Calculated properties

Task: estimate the M11-L result for Mg2Cd3Se5 (R-3m) ([1-100], [11-20] shear strain component = +5.4%).
Answer: computed band gap Eg 1.51 eV

Q: What does rev-vdW-DF2 give for HfZr2 (P6/mmm) (biaxially strained by -0.5% in the (0001) plane)?
A: The near-Fermi-level density of states (DOS, window half-width ≈ 0.2 eV) is 0.757 states/eV per atom, the average electron speed at the Fermi level is 3.900 10⁵ m/s, the strain energy per atom is 0.797 meV atom⁻¹ and the mean in-plane stress (negative in compression) is -1.218 GPa.

Q: What does r2SCAN+D3(BJ)-ATM give for Cu2InAlTe4 (I-42m)?
A: The mean atomic volume is 28.4 Å3/atom.

Task: estimate the PET-OMat-S (machine-learned potential) result for Sn5S4Te (R-3m) (remark: without LO-TO splitting).
Answer: highest optical phonon frequency at Γ 216 cm-1

Task: estimate the r2SCAN result for InAlGaP3 (Cc).
Answer: direction-averaged hole mass mh (harmonic mean) 0.270 m0, frequency of the highest optical mode at Γ in the computed cell 435.9 cm-1 and energy of mixing ΔE_mix (reference states: InAl2P3 and InGa2P3, both in space group Cc) 1.844 meV atom⁻¹

Q: What does PBEsol give for CoNi3Al2 (P2/m)?
A: The total magnetic moment per atom is 0.27 μ_B/atom.

Q: What does rVV10 give for Si2S3 (R-3m)?
A: The near-Fermi-level density of states (DOS, window half-width ≈ 0.2 eV) is 0.247 states/eV per atom.

Q: What does r2SCAN give for MnAu5 (P-62m) (+4.5% shear strain between [0001] and [1-100])?
A: The lowest optical-branch frequency at the BZ center (negative for an imaginary mode) is 44.94 cm-1.

Task: estimate the r2SCAN result for strontium monogermanide (P21/m).
Answer: lattice parameter a 4.830 Å, cell parameter along the b axis 4.185 Å, unit cell dimension c 6.186 Å, calculated density 4.623 g cm⁻³, average distance from each atom to its closest neighbor 2.959 Å and average distance between Sr and its 15 nearest neighbours 3.702 Å

Q: What does HSE06 give for YZr2N3 (P-3m1) (remark: doubtful: it includes the strain energy of another functional's geometry)?
A: The formation energy is -1.85 eV/atom.

Q: What does PBEsol+D3 give for InAl2GaBAs5 (Cm)?
A: The computed minimum vertical band gap is 0.555 eV.

Q: What does r2SCAN give for SrCaCd4Se6 (C2) (remark: doubtful)?
A: The direction-averaged hole mass mh (harmonic mean) is 0.493 m0.

Task: estimate the HSE06 result for TiIn3 (I4/mmm).
Answer: Debye characteristic temperature from elastic data 292.4 K

Q: What does HSE06+D3 give for Zn2SeCl2 (P-3m1)?
A: The computed minimum vertical band gap is 2.548 eV.

Task: estimate the r2SCAN result for Mn4RhAu3 (I4/mmm) (remark: not the ground state; doubtful: it relaxed to a cell whose proportions differ from the given one's by over 8%).
Answer: total magnetic moment per atom 2.27 μ_B/atom

Q: What does PBEsol give for WV4C5 (P-6m2)?
A: The lowest optical-branch frequency at the BZ center (negative for an imaginary mode) is 80.79 cm-1.

Task: estimate the HSE06 result for Na2AcBiSe4 (P2/m).
Answer: computed band gap Eg 2.04 eV

Q: What does PBEsol give for La2SrSnO6 (R-3)?
A: The direction-averaged hole mass mh (harmonic mean) is 1.186 m0, the Hill shear modulus is 47.80 GPa, the aggregate Young's modulus Y (VRH) is 122.8 GPa, the c11 is 204.4 GPa and the c12 is 91.71 GPa.

Task: estimate the r2SCAN result for PbGe5 (P3m1).
Answer: calculated density 6.130 g cm⁻³, average distance from each atom to its closest neighbor 2.502 Å, lattice parameter a 4.161 Å, unit cell dimension c 10.31 Å and avg. NN distance at the Pb site (4 neighbors) 2.665 Å

Q: What does PET-OMat-S (machine-learned potential) give for rhombohedral vanadium trioxide (biaxially strained by -3.6% in the (10-10) plane)?
A: The lowest optical-branch frequency at the BZ center (negative for an imaginary mode) is 214.9 cm-1.

Q: What does LDA give for potassium hexafluoroiodate (R-3)?
A: The direction-averaged hole mass mh (harmonic mean) is 4.141 m0.

Task: estimate the WC result for Ca2MgF6 (I4/mmm).
Answer: formation energy -3.80 eV/atom

Task: estimate the PET-OMAD-S (machine-learned potential) result for Al3GaP2As2 (Amm2) (under uniaxial strain of +0.8% in the [100] direction).
Answer: strain energy per atom 0.451 meV atom⁻¹ and uniaxial stress (tension positive) 0.835 GPa

Q: What does PBEsol give for Rb2TeO2F4 (I4/m)?
A: The computed minimum vertical band gap is 3.307 eV.